Computed values

## TaNiAl2 (P4/mmm), (110) surface, 8.0 Å film
r2SCAN+rVV10 results
DOS near E_F (about ±0.2 eV): 0.458 states/eV per atom